DFT results

- zinc blende AlAs (space group No. 216), Be_{Al}, in the q = -1 charge state: PBEsol shortest Be–As distance around Be (×4) 2.29 Å, Be–As stretching force constant for the 4 nearest As neighbors 3.7 eV/Å²